{"formula": "Hg2Zn4S3Se3", "sg": "P1, #1", "case": "point defect P_S (site 2 of 3), 1 of 6 replaced", "xc": "PET-OMAD-S (machine-learned potential)", "substitution energy E_sub [eV]": 1.45}
{"formula": "TiMoTe4", "sg": "P-3m1", "case": "As substituting for Te (site 1 of 4), 1 in 24", "xc": "r2SCAN+rVV10", "substitution energy E_sub [eV]": 0.74}
{"formula": "CaZr2TeO8", "sg": "Cmmm, #65", "case": "point defect Y_Ca, 1 of 4 replaced", "xc": "r2SCAN+SOC", "substitution energy E_sub [eV]": -0.91}
{"formula": "Ba2AgZn7", "sg": "P-4m2, #115", "case": "point defect Al_Zn (site 3 of 5), 1 of 28 replaced", "xc": "HSE", "substitution energy E_sub [eV]": -0.15}
{"formula": "HfSn3O8", "sg": "Cm, #8", "case": "point defect Nb_Sn (site 1 of 3), 1 of 9 replaced", "xc": "r2SCAN+D3(BJ)", "remark": "doubtful: a missing or small moment may come from starting with too little spin, or none", "substitution energy E_sub [eV]": -1.82}
{"formula": "barium bismuthate", "sg": "R3, #146", "case": "point defect Se_Bi (site 2 of 2), 1 of 8 replaced", "xc": "WC", "remark": "doubtful: it includes the strain energy of another functional's geometry", "substitution energy E_sub [eV]": 2.71}
{"formula": "CdClI", "case": "point defect Br_Cl in a sheet, 1 of 12 replaced", "xc": "PET-MAD-S 1.6 (machine-learned potential)", "substitution energy E_sub [eV]": 0.31}
{"formula": "ZrV4Mo", "sg": "F-43m, #216", "case": "point defect Ta_V, 1 of 16 replaced", "xc": "r²SCAN", "substitution energy E_sub [eV]": 0.29}
{"formula": "Sc3MnAl3Si2", "sg": "P31m", "case": "Sn substituting for Si, 1 in 6", "xc": "GGA-PBEsol", "remark": "not the ground state", "substitution energy E_sub [eV]": 0.87}
{"formula": "ScFeCo2Sb2", "sg": "Pmn21", "case": "Pd substituting for Co (next to 1 Fe, 4 Sb and 3 Sc), 1 in 8", "xc": "PET-OMat-S (machine-learned potential)", "substitution energy E_sub [eV]": -0.60}
{"formula": "6R-CaSi2", "sg": "R-3m", "case": "Sc substituting for Ca, 1 in 8", "xc": "OFR2", "remark": "doubtful: it includes the strain energy of another functional's geometry", "substitution energy E_sub [eV]": 0.36}
{"formula": "LiC2HO2", "sg": "P-1", "case": "As substituting for O (site 2 of 2), 1 in 16", "xc": "r2SCAN+D3(BJ)", "remark": "doubtful: the cell isn't fully relaxed", "substitution energy E_sub [eV]": 5.68}
{"formula": "platinum monoboride", "sg": "R-3m, #166", "case": "point defect Cl_B, 1 of 14 replaced", "xc": "r2SCAN+SOC", "substitution energy E_sub [eV]": 3.74}
{"formula": "IrPTe", "sg": "Pca21", "case": "As substituting for P, 1 in 8", "xc": "MS1", "remark": "doubtful: it includes the strain energy of another functional's geometry", "substitution energy E_sub [eV]": 0.17}
{"formula": "β-zinc diphosphide", "sg": "P2_1/c, #14", "case": "point defect Cl_P (site 3 of 4), 1 of 16 replaced", "xc": "MACE-MPA-0 (machine-learned potential)", "substitution energy E_sub [eV]": 0.74}
{"formula": "TaNbMoAl9", "sg": "Fmm2, #42", "case": "point defect Ge_Al (next to 8 Al, 2 Nb and 2 Ta), 1 of 27 replaced", "xc": "r²SCAN", "substitution energy E_sub [eV]": 1.05}